Simulation summary

hexagonal hafnium aluminum carbide (Hf3Al3C5) in P6_3/mmc, No. 194, at 5 GPa / PET-OMAD-S (machine-learned potential) / volume 11.5 Å³ per atom
Nb4N5 in I4/m, -4.5% biaxial strain in the (100) plane, other dimensions held / DFT (PBE) / density of states within about 0.2 eV of the Fermi level 0.199 states/eV per atom / energy relative to the unstrained cell 121.4 meV/atom / mean in-plane stress, positive in tension -42.52 GPa